{"compound": "freestanding (101)-oriented HfO2 thin film 8 cation layers thick, cut from the ferroelectric orthorhombic Pca2_1 phase", "system": "polar c axis, Cl⁻ adsorption on the positive face and H⁺ adsorption on the negative face, 1 of each per 36 Å² surface cell", "method": "r²SCAN+rVV10", "remark": "not checked against measurements", "mean bond length of Cl bound to 1 cation (at the polarization's positive face) [Å]": 2.41, "mean Bader charge of Cl bound to 1 cation (at the polarization's positive face) [e]": -0.70, "mean cation–O bond length for 2-coordinate O on the positively polarized surface [Å]": 2.00, "average net atomic charge (Bader) of oxygen with 2 cation neighbors at the polarization's positive face [e]": -1.27, "mean cation–O bond length for 3-coordinate O on the positively polarized surface [Å]": 2.12, "average net atomic charge (Bader) of oxygen with 3 cation neighbors at the polarization's positive face [e]": -1.31}
{"compound": "t-ZrO2 (100) slab in vacuum (P42/nmc, 8 cation layers)", "system": "indexed in a 3.6 × 3.6 × 5.2 Å basis, double-sided HCl adsorption, 3 per side per 37 Å² cell", "method": "r²SCAN+rVV10", "remark": "not checked against measurements", "⟨d(Cl–cation)⟩ for surface Cl bound to 1 cation [Å]": 2.48, "average atoms-in-molecules (AIM) charge per surface Cl atom bonded to 1 cation [e]": -0.66, "⟨M–Cl⟩ bond length of 3-coordinated surface Cl atoms [Å]": 2.79, "average Bader charge of 3-fold coordinated surface Cl [e]": -0.71, "⟨M–O⟩ bond length of 3-coordinated surface O atoms [Å]": 2.10, "average Bader charge of 3-fold coordinated surface O [e]": -1.31}